## rock-salt PbSe(110) surface, 13.2 Å film
r²SCAN+rVV10 results
EA: 3.64 eV
measured: PbSe (Fm-3m): electron affinity 4.2 eV

## PtPdSe4 [P21/c], (010) surface, 8.9 Å film
PBEsol results
EA: 4.49 eV

## SnGeSSe [Pmc21, no. 26], 2D sheet, 4 layers
HSE06@PBE results
remark: doubtful
EA: 4.08 eV

## PbO [Pmn21, no. 31], 2D sheet, 1 layer
rev-vdW-DF2 results
EA: 2.54 eV